1. NbTaLa2O8 [P2], [100], [010] shear strain component = +2.25%: r2SCAN computed bandgap 3.96 eV
2. Ni3Au3Sn2 [Pm], +1.6% biaxial strain in the (001) plane: r2SCAN computed bandgap 0.00 eV
3. WMoTl2PbO8 [R3m]: GAM computed bandgap 3.52 eV
4. Sn2TiGa3N2 [P3m1]: HSE06 computed bandgap 0.00 eV